Simulation summary

Calculations on a neutral C interstitial defect (Cᵢ) in WPt₁₂ in No. 204 (26-site supercell) with OFR2 yield a density of states within about 0.4 eV of the Fermi level of 0.981 states/eV per atom.
With optB88-vdW, we obtain for Mg substituting for Ga (site 1 of 3) in Ga3Al5N7As in Cm (1 in 6) a density of states within about 0.4 eV of the Fermi level of 0.026 states/eV per atom.
Calculations on Sb substituting for As in Rh2Ni2AsP in P4mm (1 in 4) with HISS yield a density of states within about 0.4 eV of the Fermi level of 0.105 states/eV per atom.
Calculations on HfTi₅N₅ in No. 12 with OFR2 yield a density of states within about 0.4 eV of the Fermi level of 0.474 states/eV per atom.
With HSE, we obtain for Ta on the Cu site (TaCu) in Heusler TiCu₂Al (sublattice concentration 1/16) a density of states within about 0.4 eV of the Fermi level of 0.328 states/eV per atom.
With MGGAC, we obtain for a neutral vacancy on the C sublattice (VC) in Nb₄MoCN₄ in No. 156 (40-site supercell) a density of states within about 0.4 eV of the Fermi level of 0.243 states/eV per atom.
Calculations on Li₂NiIn in No. 216 with WC yield a density of states within about 0.4 eV of the Fermi level of 0.460 states/eV per atom.
Calculations on a neutral Ge vacancy (site 1 of 3) in Sn2Ge3 in C2/m (30-atom cell) with GGA-PBEsol yield a density of states within about 0.4 eV of the Fermi level of 0.256 states/eV per atom.
With r²SCAN, we obtain for a neutral vacancy on the Ga sublattice (VGa) in Ba₂GaSi₃ in No. 69 (24-site supercell) a density of states within about 0.4 eV of the Fermi level of 0.413 states/eV per atom.
With LDA, we obtain for Mn₆Al₁₁Tl in No. 12 (dopants close together) (remark: not the ground state) a density of states within about 0.4 eV of the Fermi level of 0.551 states/eV per atom, a spin polarisation near the Fermi level of -33.97 %, a net spin moment of the cell of 26.05 μB and a largest spin moment on one atom of 2.570 μB.
Calculations on Ga substituting for In (12-fold site) in Sc3Rh2In4 in P-6 (1 in 12) with optB88-vdW yield a density of states within about 0.4 eV of the Fermi level of 0.561 states/eV per atom.
Calculations on a neutral vacancy on the Cu sublattice (VCu) (site 2 of 2) in Pd₂Cu₃ in No. 12 (30-site supercell) with SG4 yield a density of states within about 0.4 eV of the Fermi level of 0.490 states/eV per atom.
With r²SCAN, we obtain for Ru on the Fe site (RuFe) in Y₂NbFeSi₂ in No. 115 (sublattice concentration 1/4) (remark: doubtful) a density of states within about 0.4 eV of the Fermi level of 0.652 states/eV per atom and a net spin moment of the cell of 6.755 μB.
With OFR2, we obtain for Si on the Al site (SiAl) in CsCl-type CoAl (sublattice concentration 1/16) a density of states within about 0.4 eV of the Fermi level of 0.554 states/eV per atom.
Calculations on a neutral vacancy on the Ti sublattice (VTi) in Ti₂Ir in No. 139 (27-site supercell) with r²SCAN yield a density of states within about 0.4 eV of the Fermi level of 0.756 states/eV per atom.
Calculations on Sc substituting for Ta in HfTaVSi6 in P2 (1 in 4) with r²SCAN yield a density of states within about 0.4 eV of the Fermi level of 0.297 states/eV per atom.
Calculations on Ta₄NbMo₂C₇ in No. 8 with rev-vdW-DF2 yield a density of states within about 0.4 eV of the Fermi level of 0.402 states/eV per atom.
Calculations on cubic perovskite CsFeF₃ with GGA-PBEsol yield a density of states within about 0.4 eV of the Fermi level of 0.688 states/eV per atom, a spin polarisation near the Fermi level of -100 % and a largest spin moment on one atom of 3.560 μB.
Calculations on VSn₃S₈ in No. 166 with r²SCAN (remark: doubtful: the run may have ended in a false, metastable or unconverged electronic or spin state) yield a density of states within about 0.4 eV of the Fermi level of 0.406 states/eV per atom and a spin polarisation near the Fermi level of 61.55 %.
Calculations on Si₂CGe in No. 8 with HSE12s yield a density of states within about 0.4 eV of the Fermi level of 0.123 states/eV per atom.
With r2SCAN+SOC, we obtain for Hf on the Ti site (HfTi) (site 1 of 3) in Ti₅Rh₃ in No. 123 (sublattice concentration 1/20) a density of states within about 0.4 eV of the Fermi level of 0.760 states/eV per atom.
Calculations on Li on the Ca site (LiCa) in Ba₇Ca in No. 225 (sublattice concentration 1/4) with vdW-DF2 yield a density of states within about 0.4 eV of the Fermi level of 1.343 states/eV per atom.
With LDA, we obtain for neutral interstitial As (Asᵢ) in Zr₇As₄ in No. 2 (44-site supercell) a density of states within about 0.4 eV of the Fermi level of 0.643 states/eV per atom.
With HSE, we obtain for Ni₂AlSi₃ in No. 20 a density of states within about 0.4 eV of the Fermi level of 0.153 states/eV per atom.